Simulation summary

Zr₇As₄ (space group P-1), Asᵢ×, 44 atoms/cell
functional: hybrid DFT (HSE06)
remark: doubtful: the average over energy may be far from the value at the Fermi level itself, and can even change the other way
density of states within about 0.4 eV of the Fermi level: 0.460 states/eV per atom